Simulation summary

At the r2SCAN meta-GGA level, the silver mercury fluoride AgHgF6 (space group P-1) shows a lattice constant a of 5.559 Å, a lattice constant b of 5.633 Å and a lattice constant c of 5.639 Å. At the HSE06 hybrid DFT level, the (101) surface of CaZr4Zn5 (space group P4/mmm) (6.6 Å film) shows a calculated band gap of 0.0 eV.